1. Ge(111) with 1 ML on-top Cl (one per top Ge) and 0.8 O/nm² adsorbed, reaction H2O(g) → O(surface) + H2(g), periodic surface cell, 1.25 nm² in area: rev-vdW-DF2//r2SCAN+rVV10 (remark: r2SCAN+rVV10 missed its lab check on metals; a rebuilt layer, which a real surface needn't reach) mean energy of reaction for building up this coverage from zero 1.03 eV